DFT results

Crystal; Space group; System; Method; Remark; Result
cubic HgTl(110) surface; Pm-3m, #221; 10.6 Å thick film; r²SCAN; -; surface energy γ 0.28 J/m^2
orthorhombic PtSnTe(100) surface; Pca21, #29; 13.0 Å thick film; optB88-vdW; doubtful: it includes the strain energy of another functional's geometry; surface energy γ 1.02 J/m^2
tetragonal HfTi2V2N5(001) surface; I4/mmm, #139; 10.6 Å thick film; r2SCAN+SOC; -; E_vac − EF 3.05 eV
hexagonal Co3Ag; P-6m2, #187; Mg dopant on an Ag site (Mg_Ag), 1/9 substitution; r²SCAN; doubtful: the cells may differ in a second way, such as a distortion that only some of them made, so their differences needn't come from the stated change; ⟨dNN⟩ (dopant site, 12-fold coordination) 2.692 Å
mullite-type Bi2Al4O9; -; Ga dopant on an Al site (Ga_Al) (6-fold site), 1/8 substitution; HSEsol; -; "calculated max. energy gap near EF 4.117 eV; calculated energy gap between occupied and unoccupied states 4.117 eV"
marcasite-type RuN2; -; -; LDA; -; electronic DOS in a window of about ±0.4 eV centered on the Fermi energy 0.544 states/eV per atom
monoclinic GeSiC; Cm, #8; -; PBEsol; -; E_form 0.35 eV atom⁻¹
tetragonal Fe4IrAl5(110) surface; P4/mmm, #123; 6.1 Å thick film; r²SCAN; -; surface energy γ 1.77 J/m^2
tetragonal Mg5Rh4In; P4/mmm, #123; neutral Mg self-interstitial (Mg_i), 40-atom simulation cell; r²SCAN; -; largest displacement magnitude among host-lattice atoms 1.109 Å
Ta2V2C3; C2/m; (001) surface, 5.0 Å film; r²SCAN; -; E_vac − EF 3.99 eV
monoclinic Ta2MoGe2Si4; C2, #5; -; PBEsol; -; E_form -0.44 eV atom⁻¹
HfPtS3Se; -; P dopant on a Se site (P_Se) in a sheet, P doping level: 25%; PBEsol; doubtful; E_vac − E_CBM 5.54 eV